Calculated properties

Within PET-OMAD-S (machine-learned potential), Ga6PNAs4 (Cm, no. 8) is found to have a formation energy per atom of -0.25 eV/atom. Within revPBE, zinc-blende GaP (remark: doubtful: it includes the strain energy of another functional's geometry) is found to have a formation energy per atom of -0.39 eV/atom. Experimentally, it has a formation enthalpy of -24 kcal/mol (298 K). Within TPSS, ZrTaAlC (P-3m1, no. 164) (remark: doubtful: it includes the strain energy of another functional's geometry) is found to have a formation energy per atom of -0.64 eV/atom. Pb3STe2 (I4/mmm, no. 139) was studied in PBE (remark: doubtful: it includes the strain energy of another functional's geometry), where its formation energy per atom equals -0.40 eV/atom. Mn12Si3Ge (Pm-3m, no. 221) was studied in r²SCAN (remark: doubtful), where its formation energy per atom equals -0.07 eV/atom. Within PET-OMAD-S (machine-learned potential), Zr2TiPdSi4 (Pm, no. 6) is found to have a formation energy per atom of -0.76 eV/atom. V2MnFe (P4/mmm, no. 123) was studied in LDA (remark: doubtful: it includes the strain energy of another functional's geometry), where its formation energy per atom equals -0.26 eV/atom. Within PBE, RhCo (P63/mmc, no. 194) is found to have a formation energy per atom of 0.07 eV/atom. Within LDA, TaNbWS6 (Cm, no. 8) (remark: doubtful: it includes the strain energy of another functional's geometry) is found to have a formation energy per atom of -1.27 eV/atom. NaAlSSe (R3m) was studied in PET-OMAD-S (machine-learned potential), where its formation energy per atom equals -1.10 eV/atom. IrRh2Al3 (P-3m1) was studied in vdW-DF-cx (remark: doubtful: it includes the strain energy of another functional's geometry), where its formation energy per atom equals -1.04 eV/atom. Within PET-OMat-S (machine-learned potential), Ni23B6 (Fm-3m, no. 225) is found to have a formation energy per atom of -0.19 eV/atom.